Simulation summary

[DFT-LDA] GeSc2TiO6 (R3): calculated VBM–CBM gap = 1.62 eV
[HSE06@PBE] GeSi2 (P-3m1), +2.4% uniaxial strain along [1-100], other dimensions held (remark: doubtful: the k-points may have missed a band edge, or a crossing of bands): calculated VBM–CBM gap = 1.06 eV
[GGA-PBE] Si7C (Amm2), -3.6% biaxial strain in the (001) plane: calculated VBM–CBM gap = 0.00 eV
[GGA-PBE] SiO2 (silica) (C2/c): calculated VBM–CBM gap = 5.60 eV [observed: SiO2 (phase not stated): band gap 9.0 eV (300 K)]